Calculated properties

Compound & Symmetry & Case & Theory & Remark & Density of states within about 0.2 eV of the Fermi level [states/eV per atom] & Spin polarisation near the Fermi level [%] & Largest spin moment on one atom [μB] & Energy relative to the unstrained cell [meV/atom] & Mean in-plane stress, positive in tension [GPa] \\
\hline
tetragonal Mn$_{2}$CoGe & #123 & +1.5% biaxial strain in the (001) plane & HSE12 & doubtful: it relaxed to a cell whose proportions differ from the given one's by over 8% & 0.202 & 15.42 & 4.350 & 3.326 & 2.340 \\